Calculated properties

crystal	space group	case	theory	result
G-phase Ni16Mn6Si7	-	-	DFT (r2SCAN)	D_calc 7.22 g/cm^3; signed distance to the hull of all other phases (positive above) -41 meV per atom; cohesive energy E_c 4.88 eV per atom; density of states at the Fermi energy 0.56 per eV per atom
WRe2I9	P21/m	-	r²SCAN+rVV10	cell volume per atom 36.1 A^3/atom
Al3BC	P6_3/mmc, No. 194	pair: Al B	a learned potential	minimum ΔE_swap for one atom pair (MLIP energies and geometries, no DFT relaxation) 5.41 eV; MLIP energy of the most stable alternative ordering relative to the crystal (smallest cells, or any cell if clearly below the crystal, relaxed with the MLIP but not DFT) 238 meV per atom
BaPdGe3	I4mm	-	DFT (r2SCAN)	D_calc 7.03 g/cm^3; signed distance to the hull of all other phases (positive above) -37 meV per atom; cohesive energy E_c 4.14 eV per atom; density of states at the Fermi energy 0.35 per eV per atom
CaGaTaO5	C2/c	-	hybrid DFT (HSE06)	magnetic moment per atom 0.00 μB/atom
In14Sc15Cs2Te31	R3, No. 146	-	r²SCAN+rVV10	formation energy per atom -1.01 eV per atom
CdAg2SiTeS3	Cm, No. 8	-	DFT (r2SCAN)	magnetic moment per atom 0.00 μB/atom
CdCaO2	Pnma, No. 62	-	hybrid DFT (HSE06)	magnetic moment per atom 0.00 μB/atom